Calculated properties

| Formula | Symmetry | Functional | Result |
|---|---|---|---|
| ZnNi$_{16}$Y$_{2}$ | R3m | DFT-r2SCAN | states at the Fermi level per eV per atom of its element (Y 4d) 0.27; states at the Fermi level per eV per atom of its element (Ni 3d) 1.14; states at the Fermi level per eV per atom of its element (Zn 3d) 0.012 |
| AlZnAu$_{2}$Y | I$\bar{4}$m2 | DFT-r2SCAN | states at the Fermi level per eV per atom of its element (Y 4d) 0.82; states at the Fermi level per eV per atom of its element (Au 5d) 0.087; states at the Fermi level per eV per atom of its element (Zn 3d) 0.009; states at the Fermi level per eV per atom of its element (Al 3p) 0.61 |
| low-temperature Sn$_{2}$Co$_{3}$ | - | DFT-r2SCAN | states at the Fermi level per eV per atom of its element (Co 3d) 0.85; states at the Fermi level per eV per atom of its element (Sn 5s) 0.033; states at the Fermi level per eV per atom of its element (Sn 5p) 0.21 |
| Co$_{4}$Y$_{3}$B$_{4}$C$_{3}$ | I4/mmm | DFT-r2SCAN | states at the Fermi level per eV per atom of its element (Y 4d) 0.20; states at the Fermi level per eV per atom of its element (Co 3d) 1.01; states at the Fermi level per eV per atom of its element (B 2p) 0.11; states at the Fermi level per eV per atom of its element (C 2p) 0.21 |
| Rh$_{20}$La$_{6}$P$_{13}$ | P$\bar{3}$ | DFT-r2SCAN | states at the Fermi level per eV per atom of its element (La 5d) 0.61; states at the Fermi level per eV per atom of its element (La 4f) 0.083; states at the Fermi level per eV per atom of its element (Rh 4d) 0.78; states at the Fermi level per eV per atom of its element (P 3p) 0.32 |
| ZrNb2Mo | Immm | DFT-r2SCAN | states at the Fermi level per eV per atom of its element (Zr 4d) 0.75; states at the Fermi level per eV per atom of its element (Nb 4d) 1.05; states at the Fermi level per eV per atom of its element (Mo 4d) 0.82 |
| La4CoPd | C2/c | DFT-r2SCAN | states at the Fermi level per eV per atom of its element (La 5d) 0.87; states at the Fermi level per eV per atom of its element (La 4f) 0.088; states at the Fermi level per eV per atom of its element (Co 3d) 0.52; states at the Fermi level per eV per atom of its element (Pd 4d) 0.14 |
| Ti$_{6}$CO$_{2}$N$_{3}$ | C2/m | DFT-r2SCAN | states at the Fermi level per eV per atom of its element (Ti 3d) 0.80; states at the Fermi level per eV per atom of its element (C 2p) 0.098; states at the Fermi level per eV per atom of its element (O 2p) 0.10; states at the Fermi level per eV per atom of its element (N 2p) 0.073 |
| NaAlSi | P4/nmm | DFT-r2SCAN | states at the Fermi level per eV per atom of its element (Al 3p) 0.021; states at the Fermi level per eV per atom of its element (Si 3p) 0.28 |
| CdAu$_{2}$Ce | Fm$\bar{3}$m | DFT-r2SCAN | states at the Fermi level per eV per atom of its element (Ce 5d) 1.51; states at the Fermi level per eV per atom of its element (Ce 4f) 0.63; states at the Fermi level per eV per atom of its element (Au 5d) 0.099; states at the Fermi level per eV per atom of its element (Cd 4d) 0.008 |
| Ni$_{7}$B$_{3}$ | P6$_{3}$mc | DFT-r2SCAN | states at the Fermi level per eV per atom of its element (Ni 3d) 0.53; states at the Fermi level per eV per atom of its element (B 2p) 0.21 |
| Ti$_{4}$CuS$_{8}$ | F$\bar{4}$3m | DFT-r2SCAN | states at the Fermi level per eV per atom of its element (Cu 3d) 0.067; states at the Fermi level per eV per atom of its element (Ti 3d) 1.16; states at the Fermi level per eV per atom of its element (S 3p) 0.094 |
| AgTe$_{2}$ | Pnnm | r2SCAN+rVV10 | states at the Fermi level per eV per atom of its element (Ag 4d) 0.17; states at the Fermi level per eV per atom of its element (Te 5s) 0.009; states at the Fermi level per eV per atom of its element (Te 5p) 0.58 |
| Ga$_{2}$Pd$_{5}$Zr | I4/mmm | DFT-r2SCAN | states at the Fermi level per eV per atom of its element (Zr 4d) 0.44; states at the Fermi level per eV per atom of its element (Pd 4d) 0.18; states at the Fermi level per eV per atom of its element (Ga 4s) 0.039; states at the Fermi level per eV per atom of its element (Ga 4p) 0.36 |
| InCu$_{2}$ | Fd$\bar{3}$m | DFT-r2SCAN | states at the Fermi level per eV per atom of its element (Cu 3d) 0.081; states at the Fermi level per eV per atom of its element (In 5s) 0.053; states at the Fermi level per eV per atom of its element (In 5p) 0.29 |
| Ga$_{3}$Rh$_{2}$Y | P6/mmm | DFT-r2SCAN | states at the Fermi level per eV per atom of its element (Y 4d) 0.79; states at the Fermi level per eV per atom of its element (Rh 4d) 0.51; states at the Fermi level per eV per atom of its element (Ga 4s) 0.023; states at the Fermi level per eV per atom of its element (Ga 4p) 0.44 |